Q: What does r2SCAN give for YMgGa3 [Cmcm]?
A: The formation energy is -0.53 eV/atom.

Q: What does r2SCAN give for Ba4Sr4Ca5 [I4/m]?
A: The formation energy is 0.01 eV/atom.

Q: What does r2SCAN+U+rVV10 give for KAgNiCl6 [P312]?
A: The formation energy is -0.96 eV/atom.

Task: estimate the r2SCAN+rVV10 result for La5YSe6 [C2/m].
Answer: formation energy -2.23 eV/atom